According to r²SCAN, a Ga atom (bonded to 4 O; 3.88 Å from the defect) at an O vacancy (charge +2; the missing O was bonded to 1 In and 2 Ga; nearest metals In at 2.1 Å, Ga at 2.6 Å, Ga at 2.6 Å, In at 3.3 Å and Zn at 3.4 Å) in reduced-density amorphous InGaZnO4 (ρ = 5.53 g cm⁻³) (remark: such values missed their lab check; a learned potential made the glass) has a quadrupole coupling C_Q of ⁷¹Ga of 14.6 MHz and a field-gradient asymmetry η of 0.59.
According to PBE0-D3(BJ), the gas-phase reaction NbF3 → NbF2 + F (remark: a ground state's spin is unsure) has a Nb-F distance to the leaving ligand in the reactant of 1.878 Å, a total Wiberg-Mayer bond order to the leaving ligand of 0.82, a relaxed force constant of the bond that breaks of 287 N/m, a Bader charge on the leaving ligand in the reactant of -0.69 e and an electronic dissociation energy to unrelaxed fragments of 568 kJ/mol.